Computed values

At the RPBE on rescaled r2SCAN geometries level, brittle cleavage along a (0001) sheet of V solutes occupying Ru lattice sites in Ru [P6_3/mmc] (3.95 V atoms/nm² (1 per 4 primitive surface cells), charge-neutral supercell, cleaved between atomic layers 2.13 Å apart) (remark: the same calculation in r2SCAN missed its lab check; may be of another magnetic state) shows a change in relaxed work of separation per V atom (bulk-to-surface segregation energy, negative if embrittling) of 0.09 eV and a relative change in relaxed work of separation with respect to the pure crystal of 1.1 %.